At the r2SCAN+D3(BJ) level, CuPt-ordered In0.5Ga0.5Sb shows an energy relative to the P3m1 phase of -11.46 meV/atom. According to GGA-PBEsol, 4H-SiC (space group P63mc) (remark: doubtful: it includes the strain energy of another functional's geometry) has an energy relative to the P3m1 phase of -450.8 meV/atom. At the PBE+D3 level, Zn2SSe (space group P-4m2) shows an energy relative to the P3m1 phase of -7.20 meV/atom. At the PBEsol+D3(BJ) level, 6H-GeC (space group P63mc, #186) (started as P63mc) shows an energy relative to the P3m1 phase of -0.37 meV/atom. At the revPBE level, zinc-blende Si0.5Ge0.5 shows an energy relative to the P3m1 phase of -4.43 meV/atom. According to GGA-PBEsol, ZrNbN2 (space group P4/mmm, #123) (remark: doubtful: it includes the strain energy of another functional's geometry) has an energy relative to the P3m1 phase of -459.2 meV/atom.